PBEsol (partly with r2SCAN force constants) + T-matrix and Boltzmann transport gives Zr on C's site in 3C-SiC (space group F-43m) (neutral, Zr relaxed off the site, like an interstitial beside a vacancy, 1e20 defects/cm³) (remark: the same calculation in r2SCAN missed its lab check; may not be converged in the phonon mesh; from a small supercell, whose images affect the defect strongly) a lattice contribution to thermal conductivity at 300 K including boundary scattering with L_b = 20 nm of 24.7 W m⁻¹ K⁻¹, a lattice contribution to thermal conductivity at 300 K including boundary scattering with L_b = 100 nm of 45.3 W m⁻¹ K⁻¹ and a lattice contribution to thermal conductivity at 300 K including boundary scattering with L_b = 1000 nm of 63.7 W m⁻¹ K⁻¹.
r2SCAN + T-matrix and Boltzmann transport gives Mg on In's site in bixbyite In2O3 (space group Ia-3) (C2-symmetric In site, charge +1, no free-carrier scattering) (remark: this method missed its lab check on dopants that give free carriers; the defect's scattering is probably a little low) a lattice thermal conductivity κ_L (300 K, 1e17 defects/cm³) of 13.4 W m⁻¹ K⁻¹, a phononic thermal conductivity at 300 K with 1 × 10¹⁸ defects per cubic centimeter of 13.4 W m⁻¹ K⁻¹, a k_L (300 K, defect conc. 1e19 cm⁻³) of 13.2 W m⁻¹ K⁻¹, a lattice thermal conductivity at 300 K for a defect concentration of 1 × 10²⁰ cm⁻³ of 11.5 W m⁻¹ K⁻¹ and a κ_ph (T = 300 K, n_def = 1 × 10²¹ cm⁻³) of 6.95 W m⁻¹ K⁻¹.
HSE06 (partly with r2SCAN force constants) + T-matrix and Boltzmann transport predicts that Ca at the Sn position in rutile SnO2 (direction-averaged, q = -2, n_def = 1e20 cm⁻³, carrier-phonon scattering not included) (remark: the same calculation in r2SCAN missed its lab check on dopants that give free carriers; the defect's scattering is probably a little low) has a phonon thermal conductivity at 300 K with defect-induced force-constant changes but no mass difference of 37.0 W m⁻¹ K⁻¹.
PBEsol (partly with r2SCAN force constants) + T-matrix and Boltzmann transport predicts that N on Si's site in diamond cubic Si (space group Fd-3m) (charge -1, N relaxed off the site, no free-carrier scattering) (remark: the same calculation in r2SCAN missed its lab check on dopants that give free carriers; rough, as it's largely extrapolated to long waves; from a small supercell, whose images affect the defect strongly; sensitive to a small gap between the defect's levels) has a κ_ph (T = 300 K, n_def = 1 × 10²¹ cm⁻³) of 17.9 W m⁻¹ K⁻¹.
r2SCAN + T-matrix and Boltzmann transport predicts that Mg on Hf's site in monoclinic HfO2 (space group P21/c) (charge -2, no free-carrier scattering, 1e20 defects/cm³, axes a < b < c) (remark: this method missed its lab check on dopants that give free carriers; the defect's scattering is probably a little low; the host's anharmonic force constants fit less well than usual) has a lattice thermal conductivity κ_lat in the [100] direction at 300 K of 11.0 W m⁻¹ K⁻¹, a lattice contribution to the thermal conductivity along [010] at 300 K of 12.2 W m⁻¹ K⁻¹ and a κ_lat normal to the ab plane at 300 K of 9.51 W m⁻¹ K⁻¹.
HSE06 (partly with r2SCAN force constants) + T-matrix and Boltzmann transport gives Hf on Al's site in wurtzite AlN (space group P63mc) (charge +1, no free-carrier scattering, averaged over directions) (remark: the same calculation in r2SCAN missed its lab check on dopants that give free carriers; the defect's scattering is probably a little low) a lattice thermal conductivity κ_L (300 K, 1e17 defects/cm³) of 337 W m⁻¹ K⁻¹, a phononic thermal conductivity at 300 K with 1 × 10¹⁸ defects per cubic centimeter of 314 W m⁻¹ K⁻¹, a k_L (300 K, defect conc. 1e19 cm⁻³) of 239 W m⁻¹ K⁻¹, a lattice thermal conductivity at 300 K for a defect concentration of 1 × 10²⁰ cm⁻³ of 113 W m⁻¹ K⁻¹ and a κ_ph (T = 300 K, n_def = 1 × 10²¹ cm⁻³) of 29.4 W m⁻¹ K⁻¹.
r2SCAN + T-matrix and Boltzmann transport gives As at the B position in zinc blende BP (space group F-43m) (net charge +1, 1 unpaired e⁻, 1E20 defects/cc, free-carrier scattering omitted) (remark: this method missed its lab check on dopants that give free carriers; leaves out scattering by the defect's spin or reorientation) a LTC at 300 K with the defect modelled solely by its mass difference ΔM of 168 W m⁻¹ K⁻¹ and a phonon thermal conductivity at 300 K with defect-induced force-constant changes but no mass difference of 201 W m⁻¹ K⁻¹.
r2SCAN + T-matrix and Boltzmann transport gives Sn on C's site in C (space group Fd-3m) (neutral, 1e20 defects/cm³) (remark: this method missed its lab check) a LTC at 300 K with the defect modelled solely by its mass difference ΔM of 527 W m⁻¹ K⁻¹ and a phonon thermal conductivity at 300 K with defect-induced force-constant changes but no mass difference of 883 W m⁻¹ K⁻¹.
HSE06 (partly with r2SCAN force constants) + T-matrix and Boltzmann transport gives As at the N position in BN (space group F-43m) (q = +2, no scattering by free electrons or holes) (remark: the same calculation in r2SCAN missed its lab check on dopants that give free carriers; the defect's scattering is probably a little low; rough, as its electronic state depends on the k-points; the force constants are rough) a lattice thermal conductivity κ_L (300 K, 1e17 defects/cm³) of 898 W m⁻¹ K⁻¹, a phononic thermal conductivity at 300 K with 1 × 10¹⁸ defects per cubic centimeter of 848 W m⁻¹ K⁻¹, a k_L (300 K, defect conc. 1e19 cm⁻³) of 630 W m⁻¹ K⁻¹ and a lattice thermal conductivity at 300 K for a defect concentration of 1 × 10²⁰ cm⁻³ of 268 W m⁻¹ K⁻¹.
HSE06 (partly with r2SCAN force constants) + T-matrix and Boltzmann transport predicts that H at the O position in wurtzite BeO (space group P63mc) (orientationally averaged, 1×10²⁰ cm⁻³ defects in the -1 charge state, H displaced on relaxation into an interstitial–vacancy-like pair, without phonon–carrier scattering) (remark: the same calculation in r2SCAN missed its lab check on dopants that give free carriers) has a LTC at 300 K with the defect modelled solely by its mass difference ΔM of 303 W m⁻¹ K⁻¹.
HSE06 (partly with r2SCAN force constants) + T-matrix and Boltzmann transport predicts that Ag at the Mg position in periclase (MgO) (-1 charge state, 1 × 10²⁰ defects per cm³, excluding phonon scattering by free carriers) (remark: the same calculation in r2SCAN missed its lab check on dopants that give free carriers; the defect's scattering is probably a little low) has a lattice contribution to thermal conductivity at 300 K including boundary scattering with L_b = 20 nm of 16.8 W m⁻¹ K⁻¹, a lattice contribution to thermal conductivity at 300 K including boundary scattering with L_b = 100 nm of 25.8 W m⁻¹ K⁻¹ and a lattice contribution to thermal conductivity at 300 K including boundary scattering with L_b = 1000 nm of 33.2 W m⁻¹ K⁻¹.
r2SCAN + T-matrix and Boltzmann transport predicts that Ba on Ga's site in zinc-blende GaAs (space group F-43m) (charge -1, Ba relaxed off the site, no free-carrier scattering, 1e20 defects/cm³) (remark: this method missed its lab check on dopants that give free carriers; rough, as an atom is too loosely held to be harmonic) has a LTC at 300 K with the defect modelled solely by its mass difference ΔM of 32.4 W m⁻¹ K⁻¹.
r2SCAN + T-matrix and Boltzmann transport gives Se at the O position in beta-Ga2O3 (3-fold O site (2 Ga_oct neighbors), q = 0, n_def = 1e20 cm⁻³, isotropic average) (remark: this method missed its lab check) a lattice contribution to thermal conductivity at 300 K including boundary scattering with L_b = 20 nm of 5.37 W m⁻¹ K⁻¹, a lattice contribution to thermal conductivity at 300 K including boundary scattering with L_b = 100 nm of 8.63 W m⁻¹ K⁻¹ and a lattice contribution to thermal conductivity at 300 K including boundary scattering with L_b = 1000 nm of 13.2 W m⁻¹ K⁻¹.
HSE06 (partly with r2SCAN force constants) + T-matrix and Boltzmann transport gives a substitutional In dopant in Ge-I (-1 charge state, 1 × 10²⁰ defects per cm³, excluding phonon scattering by free carriers) (remark: the same calculation in r2SCAN missed its lab check on dopants that give free carriers) a lattice contribution to thermal conductivity at 300 K including boundary scattering with L_b = 20 nm of 7.30 W m⁻¹ K⁻¹, a lattice contribution to thermal conductivity at 300 K including boundary scattering with L_b = 100 nm of 14.6 W m⁻¹ K⁻¹ and a lattice contribution to thermal conductivity at 300 K including boundary scattering with L_b = 1000 nm of 25.8 W m⁻¹ K⁻¹.
PBEsol (partly with r2SCAN force constants) + T-matrix and Boltzmann transport gives La at the Si position in β-Si3N4 (orientationally averaged, 1×10²⁰ cm⁻³ defects in the -1 charge state, La displaced on relaxation into an interstitial–vacancy-like pair, without phonon–carrier scattering) (remark: the same calculation in r2SCAN missed its lab check on dopants that give free carriers; the defect's scattering is probably a little low; this method makes the pure crystal's conductivity far too high) a lattice contribution to thermal conductivity at 300 K including boundary scattering with L_b = 20 nm of 13.9 W m⁻¹ K⁻¹, a lattice contribution to thermal conductivity at 300 K including boundary scattering with L_b = 100 nm of 23.1 W m⁻¹ K⁻¹ and a lattice contribution to thermal conductivity at 300 K including boundary scattering with L_b = 1000 nm of 33.1 W m⁻¹ K⁻¹.
PBEsol (partly with r2SCAN force constants) + T-matrix and Boltzmann transport predicts that Ta at the Ga position in cubic GaP (neutral charge state, spin magnetic moment 2 μ_B) (remark: the same calculation in r2SCAN missed its lab check; leaves out scattering by the defect's spin or reorientation; from a small supercell, whose images affect the defect strongly) has a lattice thermal conductivity κ_L (300 K, 1e17 defects/cm³) of 96.1 W m⁻¹ K⁻¹, a phononic thermal conductivity at 300 K with 1 × 10¹⁸ defects per cubic centimeter of 89.6 W m⁻¹ K⁻¹, a k_L (300 K, defect conc. 1e19 cm⁻³) of 65.4 W m⁻¹ K⁻¹, a lattice thermal conductivity at 300 K for a defect concentration of 1 × 10²⁰ cm⁻³ of 33.5 W m⁻¹ K⁻¹ and a κ_ph (T = 300 K, n_def = 1 × 10²¹ cm⁻³) of 13.1 W m⁻¹ K⁻¹.
r2SCAN + T-matrix and Boltzmann transport gives Fe at the Al position in alpha-Al2O3 (defects with charge +2 and 3 unpaired electrons, no phonon scattering by free carriers, mean over crystal directions) (remark: this method missed its lab check on dopants that give free carriers; the defect's scattering is probably a little low; leaves out scattering by the defect's spin or reorientation) a lattice thermal conductivity κ_L (300 K, 1e17 defects/cm³) of 39.5 W m⁻¹ K⁻¹, a phononic thermal conductivity at 300 K with 1 × 10¹⁸ defects per cubic centimeter of 39.4 W m⁻¹ K⁻¹, a k_L (300 K, defect conc. 1e19 cm⁻³) of 38.7 W m⁻¹ K⁻¹, a lattice thermal conductivity at 300 K for a defect concentration of 1 × 10²⁰ cm⁻³ of 33.7 W m⁻¹ K⁻¹ and a κ_ph (T = 300 K, n_def = 1 × 10²¹ cm⁻³) of 20.5 W m⁻¹ K⁻¹.
PBEsol (partly with r2SCAN force constants) + T-matrix and Boltzmann transport predicts that Sn on Ga's site in ZnInGaO4 (space group R3m) (ordered model, charge +1, no free-carrier scattering, 1e20 defects/cm³, averaged over directions) (remark: the same calculation in r2SCAN missed its lab check on dopants that give free carriers; the defect's scattering is probably a little low; the real, disordered material conducts heat much less well) has a phonon thermal conductivity at 300 K with defect-induced force-constant changes but no mass difference of 22.6 W m⁻¹ K⁻¹.
PBEsol (partly with r2SCAN force constants) + T-matrix and Boltzmann transport gives V on In's site in zinc-blende InP (space group F-43m) (neutral, 2 unpaired electrons, 1e20 defects/cm³) (remark: the same calculation in r2SCAN missed its lab check; leaves out scattering by the defect's spin or reorientation) a lattice contribution to thermal conductivity at 300 K including boundary scattering with L_b = 20 nm of 3.61 W m⁻¹ K⁻¹, a lattice contribution to thermal conductivity at 300 K including boundary scattering with L_b = 100 nm of 7.88 W m⁻¹ K⁻¹ and a lattice contribution to thermal conductivity at 300 K including boundary scattering with L_b = 1000 nm of 16.4 W m⁻¹ K⁻¹.
HSE06 (partly with r2SCAN force constants) + T-matrix and Boltzmann transport gives the Mg interstitial in α-GaN (direction-averaged, q = +2, n_def = 1e20 cm⁻³, carrier-phonon scattering not included) (remark: the same calculation in r2SCAN missed its lab check on dopants that give free carriers; the defect's scattering is probably a little low) a lattice thermal conductivity κ_L at 300 K with the defect modeled as a massless force-constant perturbation of 127 W m⁻¹ K⁻¹.
HSE06 (partly with r2SCAN force constants) + T-matrix and Boltzmann transport predicts that P at the Sb position in zinc blende AlSb (neutral charge state, defect density 1×10²⁰ cm⁻³) (remark: the same calculation in r2SCAN missed its lab check) has a lattice contribution to thermal conductivity at 300 K including boundary scattering with L_b = 20 nm of 4.81 W m⁻¹ K⁻¹, a lattice contribution to thermal conductivity at 300 K including boundary scattering with L_b = 100 nm of 10.3 W m⁻¹ K⁻¹ and a lattice contribution to thermal conductivity at 300 K including boundary scattering with L_b = 1000 nm of 20.5 W m⁻¹ K⁻¹.
r2SCAN + T-matrix and Boltzmann transport predicts that a vacancy on As's site in zinc-blende AlAs (space group F-43m) (charge +3, no free-carrier scattering) (remark: this method missed its lab check on dopants that give free carriers; the defect's scattering is probably a little low; a lower structure may have been missed; this charge state may not be the stable one) has a lattice thermal conductivity κ_L (300 K, 1e17 defects/cm³) of 99.7 W m⁻¹ K⁻¹, a phononic thermal conductivity at 300 K with 1 × 10¹⁸ defects per cubic centimeter of 92.9 W m⁻¹ K⁻¹, a k_L (300 K, defect conc. 1e19 cm⁻³) of 60.6 W m⁻¹ K⁻¹, a lattice thermal conductivity at 300 K for a defect concentration of 1 × 10²⁰ cm⁻³ of 22.1 W m⁻¹ K⁻¹ and a κ_ph (T = 300 K, n_def = 1 × 10²¹ cm⁻³) of 6.92 W m⁻¹ K⁻¹.